Calculated properties

Calculations on LiH3N3C3O3Cl (space group R3m, No. 160) with DFT-PBEsol yield a static dielectric constant of 4.4.
With DFT (r2SCAN), we obtain for Pb2Ti3O8 (space group C2/m, No. 12) ((010)-plane biaxial strain: +1.5%) a static dielectric constant of 66.8.
With DFT (r2SCAN), we obtain for ullmannite-type IrBiS a static dielectric constant of 25.8.
With DFT-PBEsol, we obtain for Zn4S2SeTe (space group P-4m2, No. 115) (remark: doubtful) a static dielectric constant of 10.3.
Calculations on ZnAl4As4S (space group R3m, No. 160) (+2.4% biaxial strain in (0001), no Poisson relaxation) with DFT-PBEsol (remark: doubtful) yield a static dielectric constant of 12.1.
With DFT (r2SCAN), we obtain for Ca2Hf3O8 (space group C2/m) a static dielectric constant of 14.5.
Calculations on Li2CaMgBr4Cl2 (space group P1, No. 1) (+1% uniaxial strain parallel to [010]) with DFT-PBEsol yield a static dielectric constant of 8.9.
Experimentally, AlNbO4 (C2/m) has a static permittivity of 12 (ceramic, microwave frequency). Calculations on aluminum niobate (space group F-43m, No. 216) with r²SCAN+D3(BJ)-ATM yield a static dielectric constant of 3.8.
Calculations on YScIn2N4 (space group C2/m) (+2.4% biaxial strain in the (001) plane, other dimensions held) with DFT-PBEsol yield a static dielectric constant of 85.8.
With DFT (r2SCAN), we obtain for Ba3Sc2Cu2O5Se2 (space group I4/mmm, No. 139) a static dielectric constant of 21.0.
With DFT-PBEsol, we obtain for CsKH2 (space group R3m) (on the lattice of CsRbH2) a static dielectric constant of 9.7.
As measured, BaZrO3 (cubic perovskite, Pm-3m) has a static permittivity of 43. With AM05, we obtain for barium zirconate (space group I4/mcm, No. 140) a static dielectric constant of 61.1.